Simulation summary

PdSi₂ (palladium silicide) (Fm-3m) was studied in GGA-PBEsol, where its lowest zone-center optical phonon frequency (negative if imaginary) equals 250.6 cm^-1.
Within PET-OMAD-S (machine-learned potential), Zn₃Se₂Te (P31m) is found to have a lowest zone-center optical phonon frequency (negative if imaginary) of 45.53 cm^-1.
Nb2ZnAl3 (R-3m) was studied in GGA-PBEsol, where its lowest zone-center optical phonon frequency (negative if imaginary) equals 113.5 cm^-1.
Within r²SCAN, ZrTaAg₈ intermetallic (C2/m) is found to have a lowest zone-center optical phonon frequency (negative if imaginary) of 46.96 cm^-1.
Within PET-MAD-S 1.6 (machine-learned potential), LaIrCu intermetallic (Imma) is found to have a lowest zone-center optical phonon frequency (negative if imaginary) of 66.25 cm^-1.
Within MACE-MPA-0 (machine-learned potential), fct CoPt is found to have a lowest zone-center optical phonon frequency (negative if imaginary) of 146.9 cm^-1.
YCuSn₂S₄ (yttrium copper tin sulfide) (P2/m) was studied in SevenNet-l3i5 (machine-learned potential), where its lowest zone-center optical phonon frequency (negative if imaginary) equals -101.5 cm^-1.
Within PET-OMAD-S (machine-learned potential), Sr₂InAg₄Ga₃ intermetallic (P-4m2) is found to have a lowest zone-center optical phonon frequency (negative if imaginary) of 47.53 cm^-1.
Within MACE-MPA-0+D3(BJ) (machine-learned potential), C₆H₁₃ClN₂ (Cmc2₁) (at 1 GPa) is found to have a lowest zone-center optical phonon frequency (negative if imaginary) of -138.3 cm^-1.
BaPdCuGa intermetallic (R3m) was studied in GGA-PBEsol, where its lowest zone-center optical phonon frequency (negative if imaginary) equals 48.40 cm^-1.
Within GGA-PBEsol, KNaPo (P4/nmm) is found to have a lowest zone-center optical phonon frequency (negative if imaginary) of 46.51 cm^-1, a strong optical absorption onset E_onset at 10 μm⁻¹ of 2.509 eV, an optical reflectance for 589 nm light of 21.88 %, a refractive index at 589 nm of 2.715, a k at 589 nm of 0.316 and a refractive index at 193 nm of 0.850.
Within GGA-PBEsol, FeRh₄ZnIn₂ intermetallic (P4/mmm) is found to have a lowest zone-center optical phonon frequency (negative if imaginary) of 82.99 cm^-1.
Within rVV10, beta-InSe (-1% uniaxial strain along [0001]) is found to have a lowest zone-center optical phonon frequency (negative if imaginary) of 17.87 cm^-1.
Within EAM (force field), MgFePd₆ intermetallic (P4/mmm) is found to have a lowest zone-center optical phonon frequency (negative if imaginary) of 92.71 cm^-1.
Ga2TeS (P4/mmm) was studied in MACE-MPA-0 (machine-learned potential), where its lowest zone-center optical phonon frequency (negative if imaginary) equals -145.5 cm^-1.
Within PET-MAD-S 1.6 (machine-learned potential), Pt10PbGe (Pmmm) is found to have a lowest zone-center optical phonon frequency (negative if imaginary) of 36.59 cm^-1.